{"compound": "InGaZnO₄ in the amorphous state", "system": "Ga atom (bonded to 4 O and 1 H; to 4 O without the defect; 2.14 Å from the defect) at interstitial H (charge -1; as H on metal; nearest metals In at 1.9 Å, Zn at 2.1 Å, Ga at 2.1 Å, Zn at 2.3 Å and In at 3.1 Å)", "method": "r²SCAN", "remark": "such values missed their lab check; a learned potential made the glass; usually not the lowest form at this charge", "nuclear quadrupole coupling constant C_Q of ⁷¹Ga [MHz]": 18.4, "electric field gradient asymmetry parameter": 0.52}